Simulation summary

formula & space group & system & functional & strain energy per atom [meV atom⁻¹] & direction-averaged in-plane stress σip (positive for tension) [GPa] \\
\hline
Bi2S3 & #159 & +1.6% biaxial strain in the (0001) plane & r²SCAN & 2.084 & 0.819 \\
MnCoNi2 & Pmmm & +1.5% biaxial strain in the (001) plane & MEAM (force field) & 4.981 & 4.639 \\
GdBi2O4Cl & #123 & -3% biaxial strain in the (001) plane, other dimensions held & MACE-MPA-0 (machine-learned potential) & 25.65 & -8.380 \\
cubic perovskite SrTiO3 & - & +2.4% biaxial strain in the (111) plane & GGA-PBEsol & 15.36 & 8.404 \\